Simulation summary

Q: What does GGA-PBEsol give for OsLiO3 [R-3c, no. 167]?
A: The formation energy per atom is -1.41 eV per atom.